{"formula": "Lu4SnC2P", "sg": "P-6m2, #187", "xc": "PET-OMat-S (machine-learned potential)", "shear modulus (Hill average) [GPa]": 50.02, "Young's modulus (Hill average) [GPa]": 125.8, "elastic constant C11 [GPa]": 153.2, "elastic constant C12 [GPa]": 55.98, "elastic constant C13 [GPa]": 47.45, "elastic constant C33 [GPa]": 170.0}